Calculated properties

tetragonal BiBaCs in P4/nmm, No. 129, under an applied pressure of 3 GPa
functional: SG4
hole effective mass m<sub>h</sub>* harmonically averaged over directions: 0.527 m0
elastic modulus C<sub>11</sub>: 29.05 GPa
elastic modulus C<sub>12</sub>: 16.31 GPa
elastic modulus C<sub>13</sub>: 18.76 GPa
elastic modulus C<sub>33</sub>: 35.34 GPa

rhombohedral GeSi<sub>12</sub>C in R3m, No. 160, (0001) in-plane biaxial strain of +1.5%
functional: DFT (PBEsol)
density of states within about 0.4 eV of the Fermi energy: 0.071 states/eV per atom
strain energy: 5.327 meV per atom
direction-averaged in-plane stress σ<sub>ip</sub> (positive for tension): 3.001 GPa

orthorhombic Ga<sub>2</sub>Pd<sub>5</sub>Sr in Immm, No. 71, (100) in-plane biaxial strain of -2.4%
functional: r2SCAN meta-GGA
cell parameter a: 4.098 Å
b-axis length: 6.907 Å
cell length c: 9.890 Å
theoretical density: 9.005 g/cm3
average nearest-neighbor distance ⟨d<sub>NN</sub>⟩: 2.499 Å
shortest Sr–neighbor distance in the first coordination shell: 3.278 Å

MgCd2Cu2O5 in Cm
functional: DFT (PBEsol)
remark: not the ground state
magnetic moment: 0.18 μ_B/atom

tetragonal TaNbGe in P4/nmm, No. 129
functional: PET-OMat-S (machine-learned potential)
atomic volume: 17.5 Å3/atom

monoclinic copper zinc silicon sulfide in Pc, No. 7
functional: r2SCAN meta-GGA
calculated bandgap: 2.17 eV
experiment: Cu2ZnSiS4 (α, orthorhombic): band gap = 3.04 eV

TaWFe4 in P-3m1
functional: DFT (PBEsol)
remark: doubtful
magnetic moment: 0.27 μ_B/atom

trigonal Al<sub>4</sub>Ga<sub>4</sub>Se<sub>7</sub>S in P3m1, No. 156, under an applied pressure of 1.5 GPa
functional: HSE06+D3
atomic volume: 23.4 Å3/atom